| formula | space group | case | method | result | measured |
|---|---|---|---|---|---|
| SnSi$_2$O$_6$ | C2, No. 5 | - | DFT (PBE) | density 3.364 g/cm³; mean distance to the nearest neighbour 1.676 Å; lattice constant a 9.354 Å; lattice constant b 4.962 Å; lattice constant c 5.762 Å; β of the conventional cell 90.66 ° | - |
| Ta3NbC4 | Pm-3m | +1.6% biaxial strain in the (001) plane | DFT (PBE) | density 12.36 g/cm³; mean distance to the nearest neighbour 2.219 Å; shortest distance from Ta to its first shell of neighbours 2.219 Å; longest distance from Ta to its first shell of neighbours 2.275 Å; strain normal to the (001) plane -0.903 % | - |
| Sr$_2$TiIrO$_6$ | I4/m, No. 87 | - | DFT (PBE) | density 6.876 g/cm³; mean distance to the nearest neighbour 2.105 Å; lattice constant a 5.579 Å; lattice constant c 7.934 Å; mean distance from the Ir site to its 6 nearest neighbours 2.004 Å | - |
| Nb$_3$CN$_2$ | Pmmm, No. 47 | - | DFT (PBE) | density 8.045 g/cm³; mean distance to the nearest neighbour 2.200 Å; lattice constant a 3.138 Å; lattice constant b 4.443 Å; lattice constant c 9.439 Å | - |
| TiNi | P4/nmm, No. 129 | - | DFT (PBEsol) | density 6.728 g/cm³; mean distance to the nearest neighbour 2.475 Å; lattice constant a 3.063 Å; lattice constant c 5.606 Å; mean distance from the Ni site to its 9 nearest neighbours 2.539 Å | TiNi (β, Pm-3m): density 6.5 g/cm³ |
| cubic RbCdF3 | Pm-3m | - | DFT (PBEsol) | density 4.906 g/cm³; mean distance to the nearest neighbour 2.392 Å; lattice constant a 4.418 Å; mean distance from the Cd site to its 6 nearest neighbours 2.209 Å | density 4.971 g/cm³ (perovskite (cubic), 298 K, X-ray), a = 4.399 Å (cubic perovskite) |
| IrCo$_3$ | R$\bar{3}$m, No. 166 | - | DFT (PBE) | density 12.62 g/cm³; mean distance to the nearest neighbour 2.506 Å; lattice constant a 2.607 Å; lattice constant c 24.75 Å; mean distance from the Ir site to its 12 nearest neighbours 2.621 Å | - |
| Zr4Si3Ge | P2/m | - | DFT (PBE) | density 5.817 g/cm³; mean distance to the nearest neighbour 2.734 Å; lattice constant a 5.006 Å; lattice constant b 3.965 Å; lattice constant c 7.576 Å; β of the conventional cell 97.94 ° | - |